When AgCe₂Cs₃S₆ [C2/m, monoclinic] is calculated with r2SCAN+rVV10, the E(VB) − E(VB−1) is 0.10 eV.
We ran r2SCAN on RbKTeO4 [Ama2] and found that its energy above hull (E_hull) is 29 meV/atom, its cohesive energy per atom is 3.68 eV/atom, its mass density is 3.59 g/cm³ and its E_form (SOC) is -1.501 eV/atom.
We ran r2SCAN+U+rVV10 on Cs4Mn3SnCl12 [Im-3m] and found that its average volume per atom is 28 Å3/atom.
When Ir₂Rh₉Co [P4/mmm, tetragonal] is calculated with r2SCAN + spin-orbit coupling, the MCA constant is 0.98 MJ/m³ and the magnetocrystalline anisotropy energy is 1.0 meV per magnetic atom.
We ran r2SCAN+rVV10 on Fr₂PBr₅ [I4mm, tetragonal] and found that its electron effective mass mn* (density of states) is 2.0 mₑ, its Nc at room temperature is 7.1e+19 cm^-3, its energy separation between the two lowest conduction bands is 0.66 eV, its hole effective mass is 2.1 mₑ, its DOS effective mass m*_DOS (holes) is 4.8 mₑ and its effective density of states at the valence band edge at room temperature is 2.6e+20 cm^-3.
We ran r2SCAN on Zn₄LaSr [Imm2, orthorhombic] (remark: metallic, and in good metals electrons carry most of the heat) and found that its Pugh's ratio B/G is 2.76, its vl is 3.25 km s⁻¹, its transverse elastic wave velocity vt is 1.60 km s⁻¹, its average acoustic velocity is 1.80 km s⁻¹, its θD is 189 K and its minimum phonon thermal conductivity is 0.45 W/m-K.
We ran r2SCAN on InZr₇ [Fm-3m, cubic] and found that its Bader volume averaged over Zr sites is 22.2 Å³ and its Bader volume averaged over In sites is 28.5 Å³.
When Pd₃RhV₂ [Pmm2, orthorhombic] is calculated with r2SCAN, the worst-axis ρ0λ is 21.8 ×10⁻¹⁶ Ω m².